{"compound": "Si2N2ICl", "space_group": "Pc", "method": "r2SCAN+rVV10", "highest vibration at Γ, without the longitudinal shift [cm⁻¹]": 989, "strongest Raman line between 120 and 400 cm⁻¹ [cm⁻¹]": 155, "scattering efficiency of the strongest Raman line between 120 and 400 cm⁻¹ [10⁻⁹ per cm and steradian]": 308.9, "scattering efficiency of all the Raman lines between 120 and 400 cm⁻¹, longitudinal ones aside [10⁻⁹ per cm and steradian]": 568.7, "share of the strongest Raman line between 120 and 400 cm⁻¹ in the spectrum's area [%]": 30}
{"compound": "hexagonal Ti2AlB2", "space_group": "P-6m2", "method": "r2SCAN+rVV10", "formation energy [eV per atom]": -0.84}
{"compound": "rhombohedral SmPaC2", "space_group": "R-3m", "method": "DFT-r2SCAN", "remark": "4f levels left out", "calculated band gap [eV]": 0.00}
{"compound": "tetragonal ZrVAs", "space_group": "I4/mmm", "method": "DFT-r2SCAN", "net magnetic moment [μB per atom]": 0.00}